Calculated properties

According to MS0, the (100) surface of Ga3PAs2 (space group C2) (film thickness 17.8 Å) has an electron affinity χ of 4.01 eV. At the HISS level, the (001) surface of TiMnO4 (space group P2/c) (7.3 Å film) (remark: not the ground state) shows an electron affinity χ of 5.79 eV. According to DFT-LDA, the (010) surface of BiGaSe3 (space group P21/m) (film thickness 3.9 Å) has an electron affinity χ of 3.88 eV. According to r2SCAN meta-GGA, the (001) surface of IrBiTe (space group P213) (16.3 Å film) has an electron affinity χ of 4.51 eV.